Computed values

Compound  Symmetry  Functional  Remark  Energy of formation [eV per atom]
NaLiGa2Te4  I-4  r²SCAN  doubtful: it includes the strain energy of another functional's geometry  -0.72